Simulation summary

Formula  System  Theory  Remark  ³⁵Cl nuclear quadrupole coupling constant e²qQ/h [MHz]
monoclinic ZrO₂  substitutional Sc impurity at the Zr site adjacent to a substitutional Cl impurity at the O site, charge +1, spin 1/2, on the O site with 3 Zr at a mean 2.09 Å, about C1 symmetry, nucleus: Cl with 3 O at 2.40 to 2.73 Å, 1 Sc at 2.41 Å and 3 Zr at 2.54 to 3.09 Å, part of the defect, 2.4 Å from the atom with the most spin  r²SCAN on HSE06 geometries  this charge is never the stable one; the sign means little, as η is near 1  -16.0